At the r²SCAN level, Ti2WMoC4 (space group C2/m) shows an electronic density of states near the Fermi level (within about 0.2 eV) of 0.312 states/eV per atom, a G<sub>Hill</sub> of 222.8 GPa, a VRH Young's modulus of 541.2 GPa, a Poisson's ratio ν<sub>H</sub> in the Hill approximation of 0.215, a v<sub>L</sub> (polycrystal) of 8.427 km/s and a v<sub>t</sub> (polycrystal) of 5.079 km/s.